First-principles data

low-density a-InGaZnO4 (ρ = 5.53 g/cm³), O atom (bonded to 1 In, 2 Ga and 1 Zn at 1.92 to 2.28 Å), defect-free, quenched sample 2 by HSE06 on r²SCAN geometries (remark: such values missed their lab check; a learned potential made the glass) → quadrupole coupling C_Q of ¹⁷O 2.11 MHz
amorphous In-Ga-Zn oxide (In:Ga:Zn = 2:1:1), O atom (bonded to 4 In; 2.93 Å from the defect) at interstitial H (charge -1; as a hydroxyl; nearest metals Zn at 2.3 Å, In at 2.6 Å, In at 2.7 Å, In at 3.0 Å and In at 3.0 Å) by LAK on r²SCAN geometries (remark: such values missed their lab check; a learned potential made the glass; it may ionize in a larger cell; metals trap two of the electrons, and in HSE06 such forms are almost never as stable as charge +1) → quadrupole coupling C_Q of ¹⁷O -2.85 MHz
non-crystalline In–Ga–Zn oxide with [In]:[Ga]:[Zn] = 1:1:2, O atom (bonded to 4 In; 3.84 Å from the defect) at interstitial H (charge +1; as a hydroxyl; nearest metals Ga at 2.4 Å, Zn at 2.6 Å, Zn at 2.8 Å, Ga at 2.8 Å and In at 3.0 Å) by HSE06 on r²SCAN geometries (remark: such values missed their lab check; a learned potential made the glass) → quadrupole coupling C_Q of ¹⁷O 4.59 MHz
non-crystalline In–Ga–Zn oxide with [In]:[Ga]:[Zn] = 4:1:1, O atom (bonded to 2 In and 1 Ga; 3.20 Å from the defect) at interstitial H (charge -1; as a hydroxyl; nearest metals Ga at 2.5 Å, In at 2.6 Å, In at 2.7 Å, Ga at 2.8 Å and In at 3.1 Å) by HSE06 on r²SCAN geometries (remark: such values missed their lab check; a learned potential made the glass; metals trap two of the electrons, and in HSE06 such forms are almost never as stable as charge +1; includes a lasting rearrangement of the glass) → quadrupole coupling C_Q of ¹⁷O 4.72 MHz
amorphous In-Ga oxide (In:Ga = 2:1), O atom (of a hydroxyl; neighbours Ga at 1.98 Å (which has 5 O), Ga at 2.10 Å (5 O), In at 2.14 Å (6 O); H at 1.005 Å; 1.01 Å from the defect) at interstitial H (charge +1; as a hydroxyl; nearest metals Ga at 2.5 Å, Ga at 2.6 Å, In at 2.7 Å, In at 2.8 Å and In at 2.9 Å) by r2SCAN meta-GGA (remark: such values missed their lab check; a learned potential made the glass) → quadrupole coupling C_Q of ¹⁷O -4.33 MHz, field-gradient asymmetry η 0.35
non-crystalline In–Ga–Zn oxide with [In]:[Ga]:[Zn] = 2:1:3, O atom (bonded to 1 In and 3 Zn; 3.57 Å from the defect) at an O vacancy (charge +2; the missing O was bonded to 1 In, 1 Ga and 2 Zn; nearest metals Zn at 2.1 Å, Zn at 2.1 Å, In at 2.4 Å, Ga at 2.6 Å and In at 3.0 Å) by r2SCAN meta-GGA (remark: such values missed their lab check; a learned potential made the glass) → quadrupole coupling C_Q of ¹⁷O -1.56 MHz, field-gradient asymmetry η 0.37
non-crystalline In2O3, O atom (bonded to 4 In; 3.52 Å from the defect) at an O vacancy (charge +2; the missing O was bonded to 4 In; nearest metals In at 2.1 Å, In at 2.2 Å, In at 2.3 Å, In at 2.7 Å and In at 3.5 Å) by LAK on r²SCAN geometries (remark: such values missed their lab check; a learned potential made the glass; the structure isn't a minimum in HSE06; includes a lasting rearrangement of the glass; the sign means little, as η is near 1) → quadrupole coupling C_Q of ¹⁷O -2.88 MHz
amorphous indium-gallium oxide (1:5 In:Ga), O atom (bonded to 3 Ga; 2.64 Å from the defect) at an O vacancy holding one H (charge +1; as H on metal; the missing O was bonded to 3 Ga; nearest metals Ga at 1.9 Å, Ga at 2.1 Å, Ga at 2.3 Å, In at 3.0 Å and Ga at 3.4 Å) by r2SCAN meta-GGA (remark: such values missed their lab check; a learned potential made the glass) → quadrupole coupling C_Q of ¹⁷O 6.12 MHz, field-gradient asymmetry η 0.30
amorphous In-Ga-Zn oxide (In:Ga:Zn = 5:1:6), O atom (bonded to 1 Ga and 3 Zn; 3.88 Å from the defect) at an O vacancy holding one H (charge +1; as H on metal; the missing O was bonded to 1 In, 1 Ga and 2 Zn; nearest metals Ga at 1.8 Å, Zn at 2.0 Å, In at 2.1 Å, Zn at 2.7 Å and Zn at 3.0 Å) by r2SCAN meta-GGA (remark: such values missed their lab check; a learned potential made the glass) → quadrupole coupling C_Q of ¹⁷O 4.09 MHz, field-gradient asymmetry η 0.51
non-crystalline In–Ga–Zn oxide with [In]:[Ga]:[Zn] = 3:1:2, O atom (bonded to 3 In; to 4 In without the defect; 2.96 Å from the defect) at interstitial H (charge -1; as a hydroxyl; nearest metals Zn at 2.4 Å, Zn at 2.4 Å, In at 2.6 Å, In at 2.7 Å and In at 2.9 Å) by LAK on r²SCAN geometries (remark: such values missed their lab check; a learned potential made the glass; the structure isn't a minimum in HSE06; it may ionize in a larger cell; metals trap two of the electrons, and in HSE06 such forms are almost never as stable as charge +1; includes a lasting rearrangement of the glass) → quadrupole coupling C_Q of ¹⁷O 4.71 MHz
amorphous indium-zinc oxide (1:3 In:Zn), O atom (bonded to 1 In and 3 Zn; 3.20 Å from the defect) at interstitial H (charge -1; as H on metal; nearest metals Zn at 1.6 Å, Zn at 1.8 Å, In at 2.2 Å, Zn at 2.6 Å and Zn at 3.4 Å) by r2SCAN meta-GGA (remark: such values missed their lab check; a learned potential made the glass; usually not the lowest form at this charge; includes a lasting rearrangement of the glass; the sign means little, as η is near 1) → quadrupole coupling C_Q of ¹⁷O 1.94 MHz, field-gradient asymmetry η 1
amorphous indium-zinc oxide (5:1 In:Zn), O atom (neighbours In at 2.14 Å (which has 6 O), In at 2.20 Å (5 O), In at 2.21 Å (6 O), In at 2.23 Å (6 O); 3.87 Å from the defect) at interstitial H (charge -1; as H on metal; nearest metals In at 1.9 Å, In at 2.0 Å, In at 2.7 Å, In at 2.9 Å and In at 3.4 Å) by HSE06 on r²SCAN geometries (remark: such values missed their lab check; a learned potential made the glass; usually not the lowest form at this charge; includes a lasting rearrangement of the glass) → quadrupole coupling C_Q of ¹⁷O -1.84 MHz, field-gradient asymmetry η 0.73
non-crystalline In–Ga–Zn oxide with [In]:[Ga]:[Zn] = 1:1:4, O atom (bonded to 4 Zn; to 3 Zn without the defect; 3.21 Å from the defect) at interstitial H (charge -1; as a hydroxyl; nearest metals In at 2.5 Å, Zn at 2.7 Å, Zn at 2.7 Å, Zn at 2.7 Å and Zn at 2.7 Å) by LAK on r²SCAN geometries (remark: such values missed their lab check; a learned potential made the glass; metals trap two of the electrons, and in HSE06 such forms are almost never as stable as charge +1; includes a lasting rearrangement of the glass) → quadrupole coupling C_Q of ¹⁷O 2.29 MHz
amorphous In-Ga-Zn oxide (In:Ga:Zn = 3:1:1), O atom (bonded to 4 In at 2.10 to 2.37 Å), defect-free, quenched sample 3 by HSE06 on r²SCAN geometries (remark: such values missed their lab check; a learned potential made the glass) → quadrupole coupling C_Q of ¹⁷O 2.00 MHz
non-crystalline In–Ga–Zn oxide with [In]:[Ga]:[Zn] = 10:1:1, O atom (bonded to 3 In and 1 Zn; 3.54 Å from the defect) at interstitial H (charge +1; as a hydroxyl; nearest metals In at 2.6 Å, In at 2.6 Å, Ga at 2.7 Å, In at 3.1 Å and Zn at 3.2 Å) by LAK on r²SCAN geometries (remark: such values missed their lab check; a learned potential made the glass) → quadrupole coupling C_Q of ¹⁷O -2.67 MHz
non-crystalline In–Ga–Zn oxide with [In]:[Ga]:[Zn] = 1:3:2, O atom (bonded to 4 Zn; 3.94 Å from the defect) at an O vacancy holding two H (charge +2; as one H on metal and a hydroxyl; the missing O was bonded to 2 Ga and 1 Zn; nearest metals Ga at 1.9 Å, Ga at 2.0 Å, Zn at 2.9 Å, Ga at 3.3 Å and Ga at 3.3 Å) by LAK on r²SCAN geometries (remark: such values missed their lab check; a learned potential made the glass) → quadrupole coupling C_Q of ¹⁷O -1.28 MHz